DFT results

NiCu4Zn4 (I4/mmm) was studied in r2SCAN meta-GGA, where its abs. cross section per particle volume (small sphere in water, 400–700 nm) equals 22 μm²/μm³ and its abs. cross section per particle volume (small sphere in water, 700–1350 nm) equals 3.1 μm²/μm³.
Within r2SCAN meta-GGA, RhCoP (Pnma) is found to have a cell volume per atom of 12 Å³/atom.
Within r2SCAN meta-GGA, PbGdF5 (C2/c) is found to have a valence-band effective DOS at 300 K of 4e+20 cm⁻³, a VB1–VB2 splitting in the spin channel of the VBM of 0.01 eV and a depth of the opposite-spin valence-band top below the VBM of 0.07 eV.
Within r²SCAN+rVV10, Al5CuTe8 (C2) is found to have an elastic stiffness constant C46 of 0.0 GPa.